Simulation summary

We ran DFT-r2SCAN on a (201)-oriented surface of monoclinic N₅ScZr₃ (No. 8) and found that its surface energy per unit area is 1.27 J/m². We ran r²SCAN+rVV10 on a (001)-oriented surface of orthorhombic MoRb₂S₄ (No. 62) and found that its E_vac − E_VBM is 5.16 eV. We ran DFT-r2SCAN on CaMgMo6S8 (P1) and found that its mass density is 4.94 g/cm³, its ΔE vs. competing phases is -3 meV atom⁻¹ and its cohesive energy (E_coh) is 4.91 eV/atom. When CsPrRu4SiAs3 (P4mm) is calculated with DFT-r2SCAN, the mass density is 7.23 g/cm³, the ΔE vs. competing phases is 15 meV atom⁻¹ and the D(EF) is 0.33 per eV per atom. When orthorhombic CaO₆PdSn₂ (No. 65) is calculated with r²SCAN+rVV10, the E_form is -1.99 eV/atom. We ran r²SCAN+U on triclinic CoO₄V (No. 2) and found that its E_form is -1.78 eV/atom. When orthorhombic SiP2 (Pnma) is calculated with the study of doping limits (r²SCAN+rVV10, against HSE06's band edges), the E_pin(p-type) − E_VBM is 0.28 eV, the n-type pinning energy below the CBM is -0.65 eV and the larger of the doping-limit offsets EC − E_lim(n) and E_lim(p) − EV is 0.28 eV. We ran r²SCAN+rVV10 on trigonal InIrS₃Te (No. 156) and found that its G-modulus is 22 GPa and its Young's modulus E is 58 GPa. We ran DFT-HSE06 on the neutral O vacancy in orthorhombic HfLaNbO₆ (No. 33) (in the oxygen-rich limit) and found that its formation enthalpy is 6.19 eV. When Ti10O13 (C2/m) is calculated with r²SCAN+U, the maximum local moment m_max is 0.89 Bohr magnetons, the μ0M is 0.00 T and the energetic preference for ferromagnetism over the lowest-lying alternative ordering is -147 meV per magnetic atom. When the (0001) surface of SrYScHf2N5 (R3m) is calculated with DFT-r2SCAN, the surface energy per unit area is 1.18 J/m². We ran DFT-r2SCAN on orthorhombic B₂Ga₂Mn₅ (No. 64) and found that its mass density is 7.00 g/cm³, its ΔE vs. competing phases is 91 meV atom⁻¹, its cohesive energy (E_coh) is 4.03 eV/atom and its D(EF) is 0.32 per eV per atom. We ran DFT-r2SCAN on orthorhombic F₄H₂Sr (No. 70) and found that its bulk modulus K is 48 GPa. When a H interstitial in trigonal Li₂Sn₂Te₃ (No. 164) is calculated with r²SCAN, against HSE06's band edges, the donor energy level below the bottom of the conduction band is 0.72 eV, the acceptor level position above Ev is 0.32 eV, the deepest defect level measured from the nearest band edge is 0.32 eV and the formation energy of H_i⁺ at the VBM is 1.39 eV. We ran DFT-r2SCAN on tetragonal BiInTi₂ (No. 129) (without spin polarization) and found that its E_form is 0.03 eV/atom. We ran r²SCAN+rVV10 on triclinic AgAsS₂ (No. 2) and found that its calculated E_gap is 1.47 eV. As measured, AgAsS2 (phase not stated) has a band gap of 2.11 eV (295 K, indirect, polarization parallel to crystal axis, indirect absorption edge). When a (301)-oriented surface of cubic K₂O₃Pb₂ (No. 199) (against: GaAs) is calculated with r²SCAN+rVV10 (remark: from the mean of two faces 0.3 eV apart; about 1.0 eV more on a face of like energy), the depth of the valence band maximum below the vacuum level in semilocal DFT is 3.14 eV and the E_vac − E_CBM (semilocal DFT) is 1.26 eV. We ran G0W0 from r²SCAN on KSc3S5 (Pnma) (start: r²SCAN) and found that its minimum over k of Ec(k) − Ev(k) in r2SCAN-based G0W0 is 2.66 eV and its Eg,dir − Eg (G0W0 on r2SCAN) is 0.00 eV. When orthorhombic CrFe₃Li₄O₈ (No. 21) is calculated with a search for hops corrected in HSE06 (with a learned potential, which alone relaxed some or all structures), the HSE06 migration energy for vacancy-mediated Li diffusion along the most favorable pathway is 0.87 eV. When enargite-type Cu₃S₄Sb is calculated with DFT-HSE06, the calculated E_gap is 0.48 eV. Measurements on Cu3S4Sb (famatinite, I-42m) find a band gap of 0.74 eV (298 K). When orthorhombic Hf₂O₇Tb₂ (No. 40) is calculated with DFT-HSE06 (remark: 4f moments left out), the magnetic moment is 0.00 μB per atom. When tetragonal Cs₂MgO₄Zr (No. 82) is calculated with DFT-HSE06, the calculated Eg^dir is 5.23 eV. We ran DFT-r2SCAN on rhombohedral Co₆IrMg₃P₆Zn (No. 166) and found that its E_form is -0.55 eV/atom. We ran r²SCAN+rVV10 on Ga2SiTe (I-42d) and found that its mass density is 4.81 g/cm³, its ΔE vs. competing phases is 28 meV atom⁻¹ and its cohesive energy (E_coh) is 3.53 eV/atom. When a (10-10)-oriented surface of trigonal AlCuS₂ (No. 156) is calculated with r²SCAN+rVV10 (remark: may be polar), the surface energy per unit area is 0.71 J/m². When orthorhombic CoSb₂ (No. 18) is calculated with DFT-r2SCAN, the bulk modulus K is 107 GPa. We ran DFT-r2SCAN on cubic C₃Mo₃Ti (No. 221) and found that its magnetic moment is 0.00 μB per atom. We ran r²SCAN+rVV10 on tetragonal GeS (No. 87) and found that its E_form is -0.22 eV/atom. Experiment gives GeS (Pnma) a formation enthalpy of -69 kJ/mol, or -0.358 eV/atom (298 K). When the (10-1) surface of Ti2Se3S3 (Pm) is calculated with DFT-r2SCAN, the surface energy per unit area is 0.07 J/m². When cubic CoCrPt₆ (No. 225) is calculated with DFT-r2SCAN, the mass density is 18.15 g/cm³, the ΔE vs. competing phases is 1 meV atom⁻¹, the cohesive energy (E_coh) is 5.52 eV/atom and the D(EF) is 1.09 per eV per atom. We ran DFT-r2SCAN on CaV3O6 (C2/m) and found that its magnetic moment is 0.00 μB per atom. We ran r²SCAN+rVV10 on NaLiLa6Co4Zn2B4 (P4mm) and found that its E_form is -0.29 eV/atom.